DFT results

ωB97X-D3(BJ) predicts that the transition state of the gas-phase ligand exchange B(CH3)3 + Si(CH3)3(N(CH3)2) → B(CH3)2(N(CH3)2) + Si(CH3)4 (singlet path) has a distance between the Si and C atoms of the bond being made of 2.09 Å and a Si–C Mayer bond order (forming bond) of 0.76.
ωB97X-D3(BJ) predicts that SiHCl(CH3)2 + H2 → SiH2ClCH3 + CH4 (gas-phase protonolysis) has a d(Si-C) for the reacting bond of reactant 1 of 1.86 Å, a Mayer's bond order for the reacting silicon-carbon bond in the first-listed reactant of 1.13, a Hirshfeld stockholder charge of the first reactant's silicon atom of 0.37 e, a length of the reacting H–H bond in the second reactant of 0.76 Å and a MBO(H–H) for the reacting bond in the second reactant of 1.00.
ωB97X-D3(BJ) gives the transition state of the gas-phase protolysis Si(CH3)2(N(CH3)2)(OH) + H2O → Si(CH3)(N(CH3)2)(OH)2 + CH4 (singlet path) a bond-breaking Si···C distance of 2.22 Å, a Mayer bond order of the breaking Si–C bond of 0.60, a bond-breaking H···O distance of 1.22 Å, a Mayer bond order of the breaking H–O bond of 0.44, a distance between the Si and O atoms of the bond being made of 1.91 Å and a Si–O Mayer bond order (forming bond) of 0.70.
B3LYP-D4/C-PCM predicts that the first transition state in the aqueous cleavage of the Si-C bond of SiF3-C6H5 (a cluster model of a low-k film, as made or after a plasma) by HF (3 further explicit waters, etchant at 1 mol/L, associative path; at this point: Si-F forms and H transfer) has a silicon–carbon separation along the bond to the leaving group of 1.835 Å, a magnitude of the unstable-mode frequency of 200 cm⁻¹, an internuclear distance of the nascent Si–F bond of 2.352 Å and an angle of the bond being formed to the leaving-group bond of 83 deg.